Calculated properties

Calculations on the reaction H* + H* → H2(g) (recombinative desorption) with one atom from each of two neighbouring top atoms that aren't dimerised (GeH-H and GeH-H) on H-covered Si(001)-2×1, with its top layer of Ge (2.36 nm² cell) with HSE06-D3(BJ)//r2SCAN+rVV10 with a CCSD(T) cluster correction (remark: r2SCAN+rVV10 missed its lab check on barriers; a lower path may exist) yield a barrier height of 2.38 eV and a reverse barrier height with respect to the products in their adsorbed state of 2.47 eV.
With DD-PBE0 on HSE06 geometries, we obtain for the platinum interstitial (Pt_i) in alpha-quartz silica (charge -1, spin 1/2, about C1 symmetry, nucleus: Si with 4 O at 1.66 to 1.86 Å and 1 Pt at 2.20 Å, 2.2 Å from the atom with the most spin) (remark: this charge is never the stable one) a ∫(ρ↑ − ρ↓) dV over the atom's Voronoi cell of 0.062 electrons.
Calculations on the reaction Si-N + HBr → Si-Br + H-N of one molecule with one Si-N bond in a-Si2N2O (at one 1.87 Å bond picked for a low product, with the attacked Si bonded to 1 O and 3 N, and the leaving N to 3 Si at angles of 89° and 153° to the bond) with transition-state theory on r2SCAN+rVV10 (remark: not checked against measurements; a learned potential made the glass; no tunnelling or back reaction) yield a log₁₀ A (pre-exponential factor A in s⁻¹, with zero-point correction, 900 °C) of 13.1.
Calculations on (cyclopentadienyl)trimethoxohafnium adsorbed on a full inhibitor layer of acetylacetone (enol) (bound by Hacac → C5H7O2* + ½ H2; 2.7 per nm²) on clean tungsten (110) surface (1.48 nm² cell) with rev-vdW-DF2//r2SCAN+rVV10 (remark: not checked against measurements) yield a ΔE_ads for the molecularly adsorbed state (negative = stable) of -0.55 eV.
With HSE06 on r2SCAN+rVV10 geometries, we obtain for zinc-blende-type Al0.75Sc0.25N alloyed with Zn and Si at cation fractions of 2.08% and 2.08%, respectively (stress-free, one quasi-random Al34Sc12SiZnN48 cell) (remark: not checked against measurements) an E − E_wz of 102.1 meV per formula unit.
With rev-vdW-DF2, we obtain for the band of the skeletal bend at N bonded to two C and Hf (mixed with the skeletal bend at Hf bonded to Ge and three N; the 2nd highest in wavenumber of 3 such; one mode per cell) at the reacting site after the step Ge-H* + Hf(NEtMe)4 → Ge-Hf(NEtMe)3* + HNEtMe on dimerized Ge(100) slab (2×1 reconstruction, one terminal H per dimer atom) (1.3 nm² cell) (remark: not checked against measurements; the product may have lower forms) an IR intensity per cell with the field normal to the surface of 0.7 km/mol.
Calculations on an O atom (bonded to 3 In and 1 Zn at 2.02 to 2.61 Å) in amorphous InGaZnO_x (In/Ga/Zn molar ratio 3/1/1) (defect-free, quenched sample 4) with HSE06 on r2SCAN geometries (remark: such values missed their lab check; a learned potential made the glass) yield a ¹⁷O quadrupole coupling constant (C_Q) of 3.32 MHz.
With HSE06, we obtain for the oxygen interstitial (O_i) in β-silicon nitride (charge +1, spin 1/2, about C1 symmetry, nucleus: N with 3 Si at 1.71 to 1.75 Å, 2.7 Å from the atom with the most spin) a ¹⁴N isotropic hyperfine coupling constant of 5.29 MHz, a ¹⁴N anisotropic hyperfine constant b (A∥ = a + 2b) of 2.14 MHz, an e²Qq/h (¹⁴N) of -2.21 MHz, an EFG asymmetry (V_xx − V_yy)/V_zz of 0.24, a ∫(ρ↑ − ρ↓) dV over the atom's Voronoi cell of 0.036 electrons and an integrated s spin density inside the atomic PAW sphere of 0.002 electrons.
Calculations on the cobalt interstitial (Co_i) in 4H-silicon carbide (P6_3mc) (net spin 1 μB at charge 0 and 0 μB at charge -1) with DD-r2SCAN (remark: one charge is never the lowest (negative U)) yield a (0/−) charge transition level above the VBM of 2.17 eV and a (0/−) charge transition level below the CBM of 1.34 eV.
Calculations on Te on O's site in monoclinic HfO2 (P21/c) (on the O site with 4 Hf neighbours at a mean 2.20 Å, net spin 0 μB at charge +6 and 1 μB at charge +5) with DD-r2SCAN (remark: it has rearranged away from the named sites; one charge is never the lowest (negative U); an unsure charge correction; the host also self-traps holes; such values missed their lab check) yield a vertical photoionization energy for hole emission from charge state +6 of 3.97 eV.
With LAK on r2SCAN geometries, we obtain for Si3Ge (P-4m2) with a substitutional Ga concentration of 7.5×10²⁰/cm³ (2.08% of Si lattice sites) (ordered alloy, periodic array of neutral dopants, site beside 2 Si and 2 Ge, at the undoped r2SCAN lattice, site symmetry mm2, no spin-orbit coupling) (remark: the same calculation in HSE06 missed its lab check; another form is close in energy, and other methods may prefer it) a conductivity effective mass of the undoped host with the same number of holes in the rigid-band model of 0.359 m₀ and a rigid-band unscreened plasma energy of the pristine host at equal hole density of 1.70 eV.
Calculations on the phosphorus interstitial (P_i) in trigonal tellurium (P3_121) with DD-RSH-CAM yield a minimum P–Te interatomic distance in charge state +1 of 2.45 Å and a minimum P–Te interatomic distance in charge state -1 of 2.43 Å.
With HSE06 ΔSCF on r2SCAN geometries, we obtain for antimony replacing boron (SbB) in cubic boron arsenide (F-43m) (charge 0, atom: As with 3 B at 2.04 Å, 1 Sb at 2.66 Å and 3 As at 2.83 Å, 2.7 Å from the defect) (remark: such values missed their lab check) an As 3d core-electron binding energy shift (ΔCEBE) relative to the pristine lattice of -1.15 eV.
With r2SCAN, we obtain for F on O's site in a stack of amorphous HfO2 between Ti3AlC(001) electrodes (8.6 Å from the electrode's outer plane at interface 1, in the amorphous HfO2, at a site bonded to 3 Hf, 7.2×10¹³ per cm²) (remark: one site in one model; includes a wider rearrangement of the stack; not checked against measurements) an E_f at the electrode's E_F (F2 and O2 molecule references) of 0.39 eV.
Calculations on dissolved Mg in cubic CoSi2 (cobalt disilicide) (Fm-3m) (rich limits set by the pure elements or spontaneous vacancies, ignoring other compounds) with r2SCAN (remark: this method missed its lab check; this route is in doubt) yield an equilibrium activation energy for diffusion by the Si vacancy mechanism, relative to its most stable site (Co-rich limit) of 3.33 eV and an equilibrium activation energy Q for diffusion via Si vacancies in the Si-rich limit, measured from its lowest-energy site of 4.14 eV.
With ωB97X-D3(BJ), we obtain for gaseous TeMe(NHMe) (name: methyl(methylamido)tellurium) a Te(center)–C(ligand) distance of 2.133 Å, a d(Te–N) of 2.004 Å and an angle between the Te–C and Te–N bonds of 99 °.